Computed values

When the bimolecular gas-phase exchange MoO2Cl2 + In(CH3)3 → MoO2(CH3)Cl + In(CH3)2Cl is calculated with CCSD(T)//ωB97X-D3(BJ) (remark: not checked against measurements), the ΔH_rxn at 298 K is -38.7 kJ mol⁻¹. When the gas-phase reaction between SiF4 and SiHCl yielding the insertion product SiHClFSiF3 is calculated with CCSD(T)//ωB97X-D3(BJ), the ΔH_rxn at 298 K is -147.4 kJ mol⁻¹. We ran PBE0-D3(BJ)//ωB97X-D3(BJ) on gas-phase oxidative addition of HI at Rh(hfac)(CO)2 to form RhH(hfac)I(CO)2 (hfac: hexafluoroacetylacetonate) (remark: the same calculation in ωB97M-V missed its lab check on transition metals' reaction enthalpies) and found that its ΔH_rxn at 298 K is -16.4 kJ mol⁻¹. We ran PBE0-D3(BJ)//ωB97X-D3(BJ) on the gas-phase protonolysis MoO2F2 + (CH3)3CNH2 → MoO2((CH3)3CNH)F + HF (remark: the same calculation in ωB97M-V missed its lab check on transition metals' reaction enthalpies) and found that its ΔH_rxn at 298 K is 13.4 kJ mol⁻¹. When the reaction of AlH(CH3)2 with CH3SH to form Al(CH3S)(CH3)2 and H2 in the gas phase is calculated with CCSD(T)//ωB97X-D3(BJ), the ΔH_rxn at 298 K is -101.5 kJ mol⁻¹. We ran PBE0-D3(BJ)//ωB97X-D3(BJ) on the abstraction reaction HfI4 + GeH3 → HfI3 + GeH3I in the gas phase (remark: the same calculation in ωB97M-V missed its lab check on transition metals' reaction enthalpies; strong spin-orbit coupling is left out) and found that its ΔH_rxn at 298 K is 66.1 kJ mol⁻¹. We ran r²SCAN-D4//ωB97X-D3(BJ) on the reaction of Hf(CH3O)2(OH)2 with H2O to form Hf(CH3O)(OH)3 and CH3OH in the gas phase (remark: the same calculation in ωB97M-V missed its lab check on transition metals' reaction enthalpies) and found that its ΔH_rxn at 298 K is 9.3 kJ mol⁻¹. We ran PW6B95-D3(BJ)//ωB97X-D3(BJ) on the gas-phase oxidative addition RhH(PF3)3 + N2H4 → RhH(NH2)2(PF3)3 (remark: the same calculation in ωB97M-V missed its lab check on transition metals' reaction enthalpies; a species has a lower, rearranged form; a species is a high-lying quintet, not what would really form) and found that its ΔH_rxn at 298 K is 371.5 kJ mol⁻¹.